Computed values

With HSE06 with spin–orbit coupling, we obtain for Sr8P5F (I-4) an intrinsic a-axis conductivity normalised by the relaxation time τ at 900 K of 0.00012 ×10¹⁸ per Ω m s and an intrinsic electrical conductivity in the c direction divided by the relaxation time at 900 K of 0.00023 ×10¹⁸ per Ω m s.